At the DFT (r2SCAN) level, a Ga atom (bonded to 4 O; 3.58 Å from the defect) at an O vacancy with one H 3.0 Å away (charge -1; as H on metal; the missing O was bonded to 2 Ga and 2 Zn; the metals nearest to the vacant site are Ga at 1.1 Å, Ga at 1.7 Å, Zn at 2.5 Å, Ga at 3.2 Å and Zn at 3.4 Å) in amorphous Ga-Zn-O with Ga:Zn = 2:1 (remark: not checked against measurements; a learned potential made the glass; metals trap two of the electrons; includes a lasting rearrangement of the glass; without the cell's charged background, about 0.2 eV higher per unit of positive charge; with the core hole its sign may differ) shows an initial-state Ga 1s core-level binding energy shift relative to the Ga average in the defect-free film of -0.24 eV and a Ga 1s BE shift (initial state only, same atom, defective minus pristine) of -0.19 eV.
According to DFT (r2SCAN), a Ga atom (bonded to 4 O; to 5 O without the defect; 3.48 Å from the defect) at interstitial H (charge -1; as H on metal; nearest metals Ga at 1.5 Å, Zn at 2.3 Å, Ga at 3.1 Å, Ga at 3.2 Å and Ga at 3.2 Å) in amorphous In-Ga-Zn oxide (In:Ga:Zn = 1:2:1) (remark: not checked against measurements; a learned potential made the glass; usually not the lowest form at this charge; without the cell's charged background, about 0.2 eV higher per unit of positive charge; with the core hole its sign may differ) has an initial-state Ga 1s core-level binding energy shift relative to the Ga average in the defect-free film of 0.07 eV and a Ga 1s BE shift (initial state only, same atom, defective minus pristine) of 0.22 eV.
At the DFT (r2SCAN) level, a Ga atom (with a share of the trapped electrons; neighbours O at 1.83, 1.98 and 2.03 Å; nearest metal In at 2.71 Å; 1.55 Å from the defect) at an O vacancy (charge 0; the missing O was bonded to 1 In and 2 Ga; nearest metals In at 1.2 Å, Ga at 1.6 Å, Ga at 3.2 Å, Ga at 3.3 Å and Ga at 3.4 Å) in non-crystalline In–Ga–Zn oxide with [In]:[Ga]:[Zn] = 1:4:1 (remark: not checked against measurements; a learned potential made the glass; includes a lasting rearrangement of the glass; with the core hole its sign may differ) shows an initial-state Ga 1s core-level binding energy shift relative to the Ga average in the defect-free film of 0.06 eV and a Ga 1s BE shift (initial state only, same atom, defective minus pristine) of 0.07 eV.
At the DFT (r2SCAN) level, a Ga atom (bonded to 4 O; 3.34 Å from the defect) at an O vacancy (charge +2; the missing O was bonded to 2 In and 1 Ga; nearest metals In at 2.2 Å, Ga at 2.8 Å, In at 3.0 Å, Zn at 3.2 Å and Ga at 3.3 Å) in amorphous In-Ga-Zn oxide (In:Ga:Zn = 1:3:2) (remark: not checked against measurements; a learned potential made the glass; without the cell's charged background, about 0.2 eV higher per unit of positive charge; with the core hole its sign may differ) shows an initial-state Ga 1s core-level binding energy shift relative to the Ga average in the defect-free film of 0.03 eV and a Ga 1s BE shift (initial state only, same atom, defective minus pristine) of 0.09 eV.
According to DFT (r2SCAN), a Ga atom (bonded to 5 O; 3.76 Å from the defect) at an O vacancy holding one H (charge -1; as H on metal; the missing O was bonded to 2 In and 1 Ga; nearest metals In at 1.9 Å, In at 1.9 Å, Ga at 1.9 Å, In at 3.3 Å and Ga at 3.5 Å) in amorphous In-Ga-O with In:Ga = 1:2 (remark: not checked against measurements; a learned potential made the glass; metals trap two of the electrons, and in HSE06 such forms are almost never as stable as charge +1; without the cell's charged background, about 0.2 eV higher per unit of positive charge; with the core hole its sign may differ) has an initial-state Ga 1s core-level binding energy shift relative to the Ga average in the defect-free film of 0.21 eV and a Ga 1s BE shift (initial state only, same atom, defective minus pristine) of -0.15 eV.
According to DFT (r2SCAN), a Ga atom (bonded to 4 O; 3.12 Å from the defect) at interstitial H (charge +1; as a hydroxyl; nearest metals Ga at 2.5 Å, In at 2.6 Å, In at 2.9 Å, Ga at 3.1 Å and Ga at 3.2 Å) in amorphous In-Ga-O with In:Ga = 1:1 (remark: not checked against measurements; a learned potential made the glass; without the cell's charged background, about 0.2 eV higher per unit of positive charge; with the core hole its sign may differ) has an initial-state Ga 1s core-level binding energy shift relative to the Ga average in the defect-free film of -0.03 eV and a Ga 1s BE shift (initial state only, same atom, defective minus pristine) of 0.03 eV.
According to DFT (r2SCAN), a Ga atom (bonded to 4 O; 3.81 Å from the defect) at an O vacancy holding one H (charge -1; as H on metal; the missing O was bonded to 1 In, 1 Ga and 1 Zn; nearest metals Ga at 1.6 Å, In at 1.9 Å, Zn at 1.9 Å, Ga at 3.2 Å and In at 3.5 Å) in amorphous InGaZnO₄ quenched at 3 K/ps (remark: not checked against measurements; a learned potential made the glass; metals trap two of the electrons, and in HSE06 such forms are almost never as stable as charge +1; includes a lasting rearrangement of the glass; without the cell's charged background, about 0.2 eV higher per unit of positive charge; with the core hole its sign may differ) has an initial-state Ga 1s core-level binding energy shift relative to the Ga average in the defect-free film of 0.16 eV and a Ga 1s BE shift (initial state only, same atom, defective minus pristine) of -0.13 eV.
According to DFT (r2SCAN), a Ga atom (neighbours O at 1.76, 1.82, 1.85 and 1.88 Å; nearest metal Ga at 3.05 Å; 2.88 Å from the defect) at an O vacancy (charge +2; the missing O was bonded to 2 Ga; nearest metals Ga at 2.7 Å, Ga at 2.7 Å, Ga at 2.9 Å, Ga at 2.9 Å and Ga at 3.4 Å) in amorphous In-Ga-O with In:Ga = 1:5 (remark: not checked against measurements; a learned potential made the glass; includes a lasting rearrangement of the glass; without the cell's charged background, about 0.2 eV higher per unit of positive charge; with the core hole its sign may differ) has an initial-state Ga 1s core-level binding energy shift relative to the Ga average in the defect-free film of -0.54 eV and a Ga 1s BE shift (initial state only, same atom, defective minus pristine) of -0.91 eV.
According to DFT (r2SCAN), a Ga atom (bonded to 4 O; to 5 O without the defect; 2.34 Å from the defect) at an O vacancy holding one H (charge +1; as H on metal; the missing O was bonded to 1 In, 1 Ga and 2 Zn; nearest metals Zn at 1.8 Å, Zn at 1.9 Å, In at 2.2 Å, Ga at 2.3 Å and Zn at 3.4 Å) in non-crystalline In–Ga–Zn oxide with [In]:[Ga]:[Zn] = 2:1:3 (remark: not checked against measurements; a learned potential made the glass; without the cell's charged background, about 0.2 eV higher per unit of positive charge; with the core hole its sign may differ) has an initial-state Ga 1s core-level binding energy shift relative to the Ga average in the defect-free film of 0.48 eV and a Ga 1s BE shift (initial state only, same atom, defective minus pristine) of 0.41 eV.
According to DFT (r2SCAN), a Ga atom (neighbours O at 1.84, 1.89 and 1.90 Å; H at 1.62 Å; nearest metal Ga at 3.01 Å; 1.62 Å from the defect) at an O vacancy holding two H (charge +2; as one H on metal and a hydroxyl; the missing O was bonded to 1 In, 2 Ga and 1 Zn; nearest metals Ga at 1.8 Å, Ga at 2.3 Å, In at 2.4 Å, Zn at 2.8 Å and Ga at 3.4 Å) in non-crystalline In–Ga–Zn oxide with [In]:[Ga]:[Zn] = 2:3:1 (remark: not checked against measurements; a learned potential made the glass; without the cell's charged background, about 0.2 eV higher per unit of positive charge; with the core hole its sign may differ) has an initial-state Ga 1s core-level binding energy shift relative to the Ga average in the defect-free film of 0.14 eV and a Ga 1s BE shift (initial state only, same atom, defective minus pristine) of 0.23 eV.
At the DFT (r2SCAN) level, a Ga atom (bonded to 5 O; to 4 O without the defect; 2.29 Å from the defect) at interstitial H (charge +1; as a hydroxyl; nearest metals Ga at 2.3 Å, In at 2.7 Å, In at 2.7 Å, In at 2.9 Å and In at 2.9 Å) in non-crystalline In–Ga–Zn oxide with [In]:[Ga]:[Zn] = 3:1:2 (remark: not checked against measurements; a learned potential made the glass; includes a lasting rearrangement of the glass; without the cell's charged background, about 0.2 eV higher per unit of positive charge; with the core hole its sign may differ) shows an initial-state Ga 1s core-level binding energy shift relative to the Ga average in the defect-free film of -0.14 eV and a Ga 1s BE shift (initial state only, same atom, defective minus pristine) of 0.01 eV.
At the DFT (r2SCAN) level, a Ga atom (bonded to 5 O; to 4 O without the defect; 3.84 Å from the defect) at an O vacancy holding one H (charge -1; as H on metal; the missing O was bonded to 2 Ga and 1 Zn; nearest metals Ga at 1.6 Å, Ga at 1.6 Å, Zn at 2.3 Å, Ga at 2.9 Å and Ga at 3.1 Å) in amorphous Ga-Zn oxide (Ga:Zn = 5:1) (remark: not checked against measurements; a learned potential made the glass; metals trap two of the electrons; without the cell's charged background, about 0.2 eV higher per unit of positive charge; with the core hole its sign may differ) shows an initial-state Ga 1s core-level binding energy shift relative to the Ga average in the defect-free film of -0.08 eV and a Ga 1s BE shift (initial state only, same atom, defective minus pristine) of -0.32 eV.